Simulation summary

At the r2SCAN level, ZrPN3(22-1) in C2/c, no. 15 (terminated by 2 N, with N beneath) shows an occupied surface-state level above the bulk VBM of 0.56 eV and an azimuthally averaged tensile surface stress of 0.0 N/m.